Simulation summary

Task: estimate the PET-OMat-S (machine-learned potential) result for AuGa2LaPt4 [R-3m].
Answer: bulk modulus 119 GPa

Task: estimate the r2SCAN+SOC result for Ba3GaIn2Mg3 [P-62m].
Answer: near-Fermi-level density of states (DOS, window half-width ≈ 0.2 eV) 0.853 states/eV per atom

Task: estimate the r2SCAN result for C6H12Se2 [P-1].
Answer: electron band mass 2.82 m₀

Q: What does PET-OMat-S (machine-learned potential) give for Co5Ir2Ni3 [P3m1]?
A: The formation energy per atom is 0.05 eV per atom.

Task: estimate the r2SCAN result for Ag3Rh3Ir6Al4 [Cm] (at 4 GPa).
Answer: longest center-to-vertex distance in the Al coordination polyhedron 3.132 Å and dilatation ΔV/V -1.760 %

Q: What does PBEsol give for dhcp aluminium?
A: The frequency of the lowest Γ-point optical mode (negative values denote imaginary frequencies) is 84.86 cm-1.

Task: estimate the vdW-DF-C09 result for Cd3MgSe4 [R3m].
Answer: electron band mass 0.09 m₀

Task: estimate the MACE-MPA-0 (machine-learned potential) result for Co2PdSe4 [P1] (P1 order).
Answer: volume per atom 17.8 Å3/atom

Q: What does PBEsol give for As2AuCdLa [P3m1] (remark: without LO-TO splitting)?
A: The ω_max(Γ) is 177 cm-1.

Task: estimate the r2SCAN result for Bi2GaHf4Zr2 [Amm2].
Answer: lattice constant a 3.977 Å, lattice parameter b 13.18 Å, lattice constant c 7.630 Å, theoretical density 11.50 g/cm^3 and average nearest-neighbor distance 2.850 Å

Q: What does r2SCAN+D3(BJ) give for Hf2ReS5Te [Cm]?
A: The volume per atom is 21.3 Å3/atom.

Q: What does LDA give for C2CdN2S2 [C2/c] (lattice parameters set to CaC2N2S2 values)?
A: The electron band mass is 0.76 m₀.

Task: estimate the PBEsol result for CaCl6Sn [R-3] (lattice parameters set to CaTiCl6 values).
Answer: arithmetic mean of the Voigt and Reuss shear moduli 14.28 GPa, polycrystalline Young's modulus (Hill) 37.05 GPa, elastic constant C11 47.12 GPa, elastic constant C12 17.11 GPa and elastic constant C13 23.84 GPa

Task: estimate the HSE06 result for In3Ga4P4As3 [R3m].
Answer: lattice constant a 4.058 Å, theoretical density 4.859 g/cm^3 and average nearest-neighbor distance 2.449 Å

Q: What does PBEsol give for Ge4TiV [F222]?
A: The volume per atom is 14.9 Å3/atom.

Q: What does HSE06 give for NiAgIr6 [P4/mmm]?
A: The frequency of the lowest Γ-point optical mode (negative values denote imaginary frequencies) is 70.78 cm-1.

Task: estimate the HSE06 result for Sn2ZrPbO6 [P4mm] (at 5 GPa).
Answer: theoretical bandgap energy 2.74 eV

Task: estimate the MACE-MPA-0 (machine-learned potential) result for CaAl2Bi2 [P63/mmc].
Answer: formation energy per atom -0.20 eV per atom

Q: What does PBEsol give for Au3Sn4 [C2/m]?
A: The volume per atom is 23.5 Å3/atom.

Task: estimate the r2SCAN+D3(BJ) result for BrClH4Hg2P2 [Pmm2] (remark: doubtful).
Answer: direction-averaged hole mass mh (harmonic mean) 0.804 m₀

Q: What does DD-r2SCANH give for NaSnCl3 (sodium trichlorostannate) [Cm]?
A: The theoretical bandgap energy is 5.01 eV.

Task: estimate the rev-vdW-DF2 result for TiSn2S6 [P-31m].
Answer: formation energy per atom -0.75 eV per atom

Task: estimate the AM05 result for Rb2FeO4 (rubidium ferrate(VI)) [Cmcm] ((001)-layered antiferromagnetic order).
Answer: max. atomic spin moment ms 1.287 μB and total energy with respect to the ferromagnetically initialised solution -3.34 meV per Fe atom

Task: estimate the PBEsol result for AgLiSi2 [P-6m2].
Answer: theoretical density 2.374 g/cm^3, average nearest-neighbor distance 2.336 Å, lattice constant a 4.501 Å, lattice constant c 6.817 Å and average distance from the Si site to its first coordination shell 2.089 Å